DFT results

We ran GGA-PBEsol on AlN, layered hexagonal, buckling suppressed by constraint, In dopant on 8.33% of cation sites (fully relaxed, single Al₄₄In₄N₄₈ SQS) (remark: not checked against measurements) and found that its lattice constant a is 3.334 Å and its lattice constant c is 4.239 Å. We ran scalar-relativistic Hartree-Fock on a free pair of neutral oxygen and niobium atoms (lowest-energy state found, separate α and β spatial orbitals) (remark: unlike r2SCAN's) and found that its net number of unpaired spins (0.7 Å apart) is 3. When the band of the torsion of CH3 bonded to N (the lower in wavenumber of 2 such; 4 modes per cell) at the reacting site after the step Hf(NMe2)4 → Hf(NMe2)3* + NMe2* on Ru(0001) (clean) (A_cell = 1.0 nm²) is calculated with r2SCAN+rVV10 (remark: such values missed their lab check in r2SCAN+rVV10; the product may have lower forms), the harmonic wavenumber (intensity-weighted mean) is 336 cm-1 and the harmonic wavenumber with D in place of H is 270 cm-1. When the reaction Si2H6(g) → SiH3* + SiH3* (dissociative adsorption; SiH3 goes to the Si atom and SiH3 to the C atom) at the two atoms of one dimer (bare Si and bare C) on otherwise H-covered Si(001) with a (2×1) reconstruction (lateral cell area of 2.36 nm²) is calculated with transition-state theory on r2SCAN+rVV10 (remark: this method missed its lab check on barriers), the log10 of the rate of crossing the barrier in s⁻¹ (from the gas at 1 Torr, per free site, 400 °C) is 0.9, the log10 of the rate of crossing the barrier in s⁻¹ (from the gas at 1 Torr, per free site, 600 °C) is 1.1, the log10 of the rate of crossing the barrier in s⁻¹ (from the gas at 1 Torr, per free site, 800 °C) is 1.3, the log10 of the rate of crossing the barrier in s⁻¹ (from the gas at 1 Torr, per free site, 1000 °C) is 1.4, the log10 of the rate constant of crossing the barrier in s⁻¹ (from the adsorbed state, 400 °C) is 8.4 and the log10 of the rate constant of crossing the barrier in s⁻¹ (from the adsorbed state, 600 °C) is 9.2. We ran transition-state theory on HSE06-D3(BJ)//r2SCAN+rVV10 with a ωB97M-V cluster correction on the etch step (*Si)2(*SiCl)Si• + COF2(g) → (*Si)2(*SiCl)SiF + COF(g) (the dangling bond taking F from COF2) on Si(100)-(2×1), with one Cl on each dimer atom (1.18 nm² cell) (remark: r2SCAN+rVV10 missed its lab check on barriers; semilocal DFT tends to lower or remove radicals' barriers) and found that its log10 of the rate of crossing the barrier in s⁻¹ (from the gas at 1 Torr, per free site, 25 °C) is -19.1, its log10 of the rate of crossing the barrier in s⁻¹ (from the gas at 1 Torr, per free site, 250 °C) is -9.5 and its log10 of the rate of crossing the barrier in s⁻¹ (from the gas at 1 Torr, per free site, 600 °C) is -4.2. We ran HSE06 (partly with r2SCAN force constants) + T-matrix and Boltzmann transport on iron incorporated on the boron sublattice in cubic boron arsenide [F-43m, No. 216] (uncharged, spin magnetic moment 1 μB) (remark: the same calculation in r2SCAN missed its lab check; leaves out scattering by the defect's spin or reorientation; rough, as its spin state depends on the k-points) and found that its lattice thermal conductivity at 300 K (1e17 defects/cm³) is 1570 W/(m K), its lattice thermal conductivity at 300 K (1e18 defects/cm³) is 1200 W/(m K), its lattice thermal conductivity at 300 K (1e19 defects/cm³) is 418 W/(m K) and its lattice thermal conductivity at 300 K (1e20 defects/cm³) is 73.1 W/(m K). When the gas-phase ion-pair formation e⁻ + MoCl4(OiPr) → MoCl4⁻ + OiPr⁺ (rearranged) + e⁻ is calculated with B2GP-PLYP-D3(BJ)//ωB97X-D3(BJ) (remark: not checked against measurements), the thermochemical threshold energy at 0 K is 5.66 eV. We ran PBEsol on rescaled r2SCAN geometries on P trapped at a vacancy of Ni in NiSi [Pnma] (P next to 5 Ni and 3 Si, one Si atom moved from its own site to a site of Ni, including the vacancy's formation, P taken from PH3 with release of H2, removed Ni referred to the pure element) (remark: not checked against measurements) and found that its solution energy (without zero-point energy) is 2.63 eV and its solution energy (with zero-point energy from r2SCAN) is 2.46 eV. We ran r2SCAN-D4/SMD//B3LYP-D4 on the attack of H₃PO₄(aq) that breaks the Si–N bond of Si(NH₂)₂(OH)-NH₂ (a cluster representing silicon nitride) (associative attack at 1 molar etchant, with 3 more water molecules included explicitly) (remark: this method missed its lab check; ωB97M-V's Si-N barriers are far below those from measured etch rates) and found that its Gibbs energy barrier at 25 °C (largest rise from the reactants or any minimum reached first) is 43.8 kJ/mol and its log10 of the Eyring rate per bond in s⁻¹ (25 °C, 1 mol/L of etchant) is 5.1. We ran transition-state theory on r2SCAN+rVV10 on MoF6 adsorbed on a full inhibitor layer of 3-hexyne (bound by hexyne → C6H9* + ½ H2; 2.8 per nm²), less one molecule per cell, on bare TiN(100) (1.78 nm² cell, gas at 10 Pa) (remark: not checked against measurements; its electronic state is in doubt; with estimated vibrations) and found that its log10 of the equilibrium fractional coverage by the intact molecule, ignoring reactions (400 °C) is 0.0. We ran r2SCAN+rVV10 on N/Al(111) with 7.3 N atoms nm⁻² adsorbed on the originally clean surface (A = 0.83 nm² per surface cell) (remark: a rebuilt layer, which a real surface needn't reach; from a provisional projection) and found that its mean ICOHP of the intact back bonds to Al before the modification (surface Al bonded to 1 N of the added atoms) is -1.89 eV and its mean ICOHP of the intact back bonds to Al after the modification (surface Al bonded to 1 N of the added atoms) is -1.61 eV. We ran scalar-relativistic CCSD(T) on an isolated pair of neutral K and Sr atoms (lowest electronic state found, classical scattering by the repulsive part of the potential, by centre-of-mass energy) (remark: not checked against measurements) and found that its momentum-transfer cross section (at 100 eV) is 4.60 Å², its momentum-transfer cross section (at 300 eV) is 2.60 Å² and its momentum-transfer cross section (at 1000 eV) is 1.24 Å². We ran PBE0-D3(BJ)//ωB97X-D3(BJ) on the gas-phase ion-pair formation e⁻ + Sn(NH2) → Sn⁺ + NH2⁻ + e⁻ (remark: not checked against measurements) and found that its thermochemical threshold energy at 0 K is 9.59 eV. We ran optB88-vdW//rev-vdW-DF2 on *SiHN(CH₃)₂ → *SiN(CH₃)₂ + *H on t-MoSi₂(112) (tetragonal phase, Si-terminated) (remark: the same calculation in rev-vdW-DF2 missed its lab check; the surface itself rearranges; a lower path, on which other bonds change too, may exist; the barrier may be too low, as DFT didn't follow the whole path) and found that its activation barrier from the adsorbed reactant is 0.83 eV. We ran ωB97M-V/C-PCM//B3LYP-D4 on the aqueous cleavage of the Si-O bond of SiF3-OAs(OH)2 (a cluster model of arsenic-doped oxide) by HF with H3O⁺ (extra explicit H2O: 3, etchant: 1 mol/L, preassociated, mechanism: associative) (remark: this method missed its lab check) and found that its Gibbs energy of the reactant complex relative to the separated reactants (25 °C) is 22.8 kJ/mol, its Gibbs energy of the first transition state relative to the separated reactants (Si-F forms and H transfer, 25 °C) is 42.5 kJ/mol, its Gibbs energy of the first intermediate relative to the separated reactants (adduct, 25 °C) is 23.1 kJ/mol, its Gibbs energy of the second transition state relative to the separated reactants (2 H transfers, 25 °C) is 40.5 kJ/mol, its Gibbs energy of the second intermediate relative to the separated reactants (adduct, 25 °C) is 26.7 kJ/mol and its Gibbs energy of the third transition state relative to the separated reactants (Si-O forms, 25 °C) is 35.5 kJ/mol. We ran CCSD(T)//ωB97X-D3(BJ) on gaseous TiFCl2 (name: dichlorofluorotitanium) (remark: a large triples correction) and found that its vertical ionization energy is 9.33 eV. When lutetium incorporated on the hafnium sublattice in ferroelectric orthorhombic hafnia (spin magnetic moments of 2 and 1 μB in charge states +1 and 0, respectively) is calculated with r2SCAN + one-dimensional multiphonon theory with HSE06 coupling (remark: the same atoms are lower as another defect; one charge would lose its carrier to a band; from an extrapolated curve; near or past the s-wave limit, so it only shows fast capture; such values missed their lab check badly, and real capture can be far faster), the direct multiphonon capture cross-section at 300 K (hole capture at charge 0) is 1.2e-17 cm². We ran r2SCAN on HSE06 geometries on platinum incorporated on the zinc sublattice in zinc oxide (ZnO) (charge +1, spin 1/2, about Cs symmetry, nucleus: O with 3 Zn at 1.96 to 1.98 Å and 1 Pt at 2.21 Å, 2.21 Å from the atom with the most spin) and found that its quadrupole coupling eQVzz/h of ¹⁷O is -3.82 MHz and its net spin on the atom (in its Voronoi cell) is 0.233 electrons. When the reaction of Al(CH₃)₂Cl with H₂O₂ to form Al(CH₃)₂(OOH) and HCl in the gas phase is calculated with collision-limit rate theory on ωB97M-V//ωB97X-D3(BJ) (remark: this method missed its lab check on rates; no saddle was found, and the real rate may be far lower), the log10 of an upper bound on the rate constant in cm³ molecule⁻¹ s⁻¹ (100 °C, high-pressure limit) is -13.0, the log10 of an upper bound on the rate constant in cm³ molecule⁻¹ s⁻¹ (200 °C, high-pressure limit) is -12.4, the log10 of an upper bound on the rate constant in cm³ molecule⁻¹ s⁻¹ (300 °C, high-pressure limit) is -12.0 and the log10 of an upper bound on the rate constant in cm³ molecule⁻¹ s⁻¹ (400 °C, high-pressure limit) is -11.7. When Ca3Cu2Al7 [R-3m] (r2SCAN structure) is calculated with GGA-PBEsol, the ballistic conductance per area (across the (0001) plane) is 0.353 ×10¹⁵ S/m², the ballistic conductance per area (across the (10-10) plane) is 0.529 ×10¹⁵ S/m², the ballistic conductance per area (across the (11-20) plane) is 0.543 ×10¹⁵ S/m² and the ballistic conductance per area (across the (10-11) plane) is 0.524 ×10¹⁵ S/m². We ran HSE06-D3(BJ) on r2SCAN+rVV10 geometries on one HF molecule on free-standing pristine monolayer 1H-MoS2 (bound by physisorption) and found that its theoretical gap between the filled and empty levels at Γ (in a periodic sheet of 81 atoms) is 2.17 eV. We ran B3LYP-D4/C-PCM with 12 explicit outer waters on aqueous C5H7O2⁻ (singlet; ligand, in any protonation state: acetylacetonate) and found that its mean number of hydrogen bonds donated to the outer waters is 0.0 and its mean number of hydrogen bonds accepted from the outer waters is 5.3. When scandium incorporated on the gallium sublattice neighboring the hydrogen interstitial in gallium nitride (GaN) (charge -1, Cs symmetry, local vibrational mode: the 2nd highest of 4) is calculated with r²SCAN, the share of the mode's kinetic energy (on the defect's H) is 0.96 and the angle of the motion from the c axis (for the defect's H) is 88 degrees. When the reaction cyclo[CH(SiH)CHCHCHCH]* → (Cp)* + SiH* on Si-terminated ZrSi2(021) (axes c < a < b) is calculated with r2SCAN+rVV10//rev-vdW-DF2 (remark: the same calculation in rev-vdW-DF2 missed its lab check), the activation barrier from the adsorbed reactant is 0.40 eV.